We ran HSE06 on a niobium-for-gallium substitution in GaAs (gallium(III) arsenide) (net spin 1 μB at charge +1 and 2 μB at charge 0) (remark: such barriers missed their lab check, and real ones can be far lower) and found that its electron capture barrier Eb (classical, CCD, initial charge state q = +1) is 2.24 eV, its Marcus barrier for electron capture in charge state +1 is 2.27 eV, its classical hole-capture energy barrier from the crossing of the configuration-coordinate curves, initial charge 0 is 0.06 eV and its ΔEb for h⁺ capture (Marcus), initial charge state 0 is 0.06 eV.

We ran HISS on a carbon-for-oxygen substitution in HfZrO₄ (HZO) (space group No. 7) (on the O site with 2 Hf + 2 Zr neighbours at a mean 2.19 Å, net spin 0 μB at charge +2 and 1 μB at charge +1, in a metastable form at charge +2) (remark: one charge is never the lowest (negative U); such barriers missed their lab check, and real ones can be far lower) and found that its electron capture barrier Eb (classical, CCD, initial charge state q = +2) is 0.58 eV and its Marcus barrier for electron capture in charge state +2 is 0.50 eV.

We ran HISS on Ga on Si's site next to a vacancy of Si in 4H-SiC (space group P63mc) (on the hexagonal site of Si and the quasi-cubic site of Si, net spin 3 μB at charge -2 and 2 μB at charge -3) (remark: the spin is unsure; the pair isn't bound at some charges; from an extrapolated curve; such barriers missed their lab check, and real ones can be far lower) and found that its electron capture barrier Eb (classical, CCD, initial charge state q = -2) is 0.04 eV.

We ran DD-r²SCAN on a hafnium-for-gallium substitution in GaP (gallium(III) phosphide) (net spin 1 μB at charge 0 and 2 μB at charge -1) (remark: such barriers missed their lab check, and real ones can be far lower) and found that its electron capture barrier Eb (classical, CCD, initial charge state q = 0) is 0.13 eV and its Marcus barrier for electron capture in charge state 0 is 0.13 eV.

We ran r2SCAN on an arsenic-for-oxygen substitution in baddeleyite (zirconium dioxide) (on the O site with 3 Zr neighbours at a mean 2.09 Å, net spin 0 μB at charge +7 and 1 μB at charge +6) (remark: it has rearranged away from the named sites; one charge is never the lowest (negative U); an unsure charge correction; the carrier changes its orbital on the way; the host also self-traps holes; such barriers missed their lab check, and real ones can be far lower) and found that its classical hole-capture energy barrier from the crossing of the configuration-coordinate curves, initial charge +6 is 0.06 eV and its ΔEb for h⁺ capture (Marcus), initial charge state +6 is 0.04 eV.

When a boron-on-nitrogen antisite defect in h-boron nitride (net spin 1 μB at charge -1 and 0 μB at charge -2) is calculated with HSE06 (remark: one vibration describes it poorly; such barriers missed their lab check, and real ones can be far lower), the electron capture barrier Eb (classical, CCD, initial charge state q = -1) is 0.00 eV and the Marcus barrier for electron capture in charge state -1 is 0.00 eV.

We ran HISS on a bismuth-for-gallium substitution in beta-gallium(III) oxide (on the Ga site with 6 O neighbours at a mean 2.00 Å, net spin 1 μB at charge +1 and 0 μB at charge 0) (remark: such barriers missed their lab check, and real ones can be far lower) and found that its electron capture barrier Eb (classical, CCD, initial charge state q = +1) is 0.54 eV and its Marcus barrier for electron capture in charge state +1 is 0.60 eV.

We ran HISS on an aluminum self-interstitial in alpha-aluminum oxide (net spin 0 μB at charge +1 and 1 μB at charge 0, in a metastable form at charge +1) (remark: a lower electronic state was found; from an extrapolated curve; such barriers missed their lab check, and real ones can be far lower) and found that its electron capture barrier Eb (classical, CCD, initial charge state q = +1) is 0.12 eV and its Marcus barrier for electron capture in charge state +1 is 0.09 eV.